First-principles data

r2SCAN+SOC gives the Ga<sub>Au</sub> (q = 0) defect in orthorhombic TiAuZnGa in Pmmm (32-atom supercell, elemental reference states) a formation energy of -0.25 eV.
PET-OMAD-S (machine-learned potential) predicts that the Va<sub>Zr</sub> (q = 0) defect in hexagonal Zr<sub>2</sub>PtPdAl<sub>2</sub> in P-6m2 (36-atom supercell, elemental reference states) has a formation energy of 2.31 eV.
DFT (r2SCAN) gives cubic Pd<sub>2</sub>AuZn in Fm-3m an atomic volume of 15.3 Å3/atom.
hybrid DFT (HSE06) gives hexagonal YNi<sub>6</sub>Ge<sub>6</sub> in P6/mmm a D(E) averaged from about 0.4 eV below to about 0.4 eV above E<sub>F</sub> of 0.326 states/eV per atom.
HSEsol predicts that a (100)-oriented surface of tetragonal Cs<sub>2</sub>TeCl<sub>4</sub>Br<sub>2</sub> in I4/mmm (7.5 Å slab) has a valence band maximum below the vacuum level of 6.86 eV.
DFT (PBEsol) predicts that a (11-20)-oriented surface of hexagonal VCoSi in P6<sub>3</sub>mc (5.8 Å slab) has a surface energy of 2.87 J m⁻².
DFT (r2SCAN) gives the Al<sub>Sb</sub> (q = 0) defect (site 3 of 3) in tetragonal InAl<sub>4</sub>Sb<sub>5</sub> in I-4m2 (30-atom supercell, elemental reference states) a formation energy of 2.93 eV.
mBEEF gives the Lu<sub>Y</sub> defect in tetragonal Y<sub>2</sub>IrPdC in P4/mmm (site fraction 1/12) (remark: doubtful: it includes the strain energy of another functional's geometry) an energy of substitution of 0.14 eV.
DFT (r2SCAN) predicts that a (100) film of Ta2NbAl2 (about 14 Å thick (on the ordered crystal's own axes)) has a WF of 4.37 eV.
HSEsol predicts that a (100)-oriented surface of tetragonal LiMgBN<sub>2</sub> in I-4m2 (15.1 Å slab) (remark: doubtful: it includes the strain energy of another functional's geometry) has a surface energy of 0.76 J m⁻².
DFT (r2SCAN) gives tetragonal Sc<sub>2</sub>ZrPd in P4/mmm a D(E) averaged from about 0.2 eV below to about 0.2 eV above E<sub>F</sub> of 1.062 states/eV per atom and a Fermi-surface average of v<sub>F</sub> of 3.092 10⁵ m/s.
DFT (PBEsol) predicts that the Va<sub>In</sub> (q = 0) defect (next to 5 Ag and 6 In) in trigonal NiAg<sub>3</sub>In<sub>6</sub> in P3m1 (30 atoms per supercell) has a D(E) averaged from about 0.4 eV below to about 0.4 eV above E<sub>F</sub> of 0.337 states/eV per atom.
HISS predicts that orthorhombic YHfNi<sub>2</sub>Al<sub>4</sub> in Amm2 has a D(E) averaged from about 0.2 eV below to about 0.2 eV above E<sub>F</sub> of 0.198 states/eV per atom.
sX-LDA gives a (100)-oriented surface of monoclinic RbAuSeS<sub>2</sub> in C2/c (9.1 Å slab) (remark: doubtful: the cells may differ in a second way, such as a distortion that only some of them made, so their differences needn't come from the stated change) a valence band maximum below the vacuum level of 5.34 eV.
DFT (r2SCAN) gives MgPdGa in P-62m a formation energy from the elements of -0.58 eV/atom.
r2SCAN+SOC predicts that the Tl<sub>Al</sub> defect in tetragonal SrRhAl<sub>4</sub>Si<sub>2</sub> in P4/mmm (site fraction 1/16) has an energy of substitution of 1.62 eV.
HSEsol gives the (10-11) surface of Zn2InSb2 in P-3m1 (13.4 Å film) a D(E) averaged from about 0.2 eV below to about 0.2 eV above E<sub>F</sub> of 0.314 states/eV per atom.
DFT (PBEsol) gives hexagonal Ta<sub>2</sub>Nb<sub>3</sub>VN<sub>6</sub> in P-6m2 a D(E) averaged from about 0.4 eV below to about 0.4 eV above E<sub>F</sub> of 0.275 states/eV per atom.
DFT (r2SCAN) predicts that a (100)-oriented surface of monoclinic Co<sub>7</sub>Pt<sub>3</sub> in C2/m (12.8 Å slab) has a calculated energy band gap of 0.00 eV.
DFT (PBEsol) gives monoclinic Zr<sub>2</sub>WCrMo<sub>2</sub> in C2/m an atomic volume of 17.1 Å3/atom.
DFT (r2SCAN) gives Hf substituting for Pb in PbO2 in Pnma (1 in 8) (remark: doubtful: the average over energy may be far from the value at the Fermi level itself, and can even change the other way) a D(E) averaged from about 0.4 eV below to about 0.4 eV above E<sub>F</sub> of 0.272 states/eV per atom.
DFT (r2SCAN) gives tetragonal YRh<sub>2</sub>GaSi in P4/nmm a lattice constant a of 4.083 angstrom and a c-axis length of 10.15 angstrom.
DFT (r2SCAN) gives Y substituting for Ta in L12 TaCo3 in Pm-3m (1 in 8) a D(E) averaged from about 0.4 eV below to about 0.4 eV above E<sub>F</sub> of 0.897 states/eV per atom.
GAM predicts that the Hf<sub>W</sub> defect in 2H-WSe<sub>2</sub> in P6<sub>3</sub>/mmc (site fraction 1/8) (remark: doubtful: it includes the strain energy of another functional's geometry) has an energy of substitution of -0.48 eV.